Calculated properties

According to r2SCAN, Dy2W3O12 (R-3c) has a density ρ of 4.76 g/cc and a decomposition energy ΔE_d (compound minus competing phases) of 25 meV atom⁻¹. In experiments on Dy2W3O12 (C2/c), the density is 7690 kg/m³.
According to r²SCAN+U, Ni7Ti9O24 (P1) has a density ρ of 4.98 g/cc and a decomposition energy ΔE_d (compound minus competing phases) of 44 meV atom⁻¹.
At the r2SCAN level, CoIr2 (P-3m1) shows a density ρ of 18.48 g/cc, a decomposition energy ΔE_d (compound minus competing phases) of 38 meV atom⁻¹, an atomization energy per atom of 6.29 eV atom⁻¹ and a D(E_F) of 1.07 per eV per atom.
According to r2SCAN, HfPd3 (I4/mmm) has a density ρ of 12.99 g/cc, a decomposition energy ΔE_d (compound minus competing phases) of 72 meV atom⁻¹, an atomization energy per atom of 5.47 eV atom⁻¹ and a D(E_F) of 0.34 per eV per atom.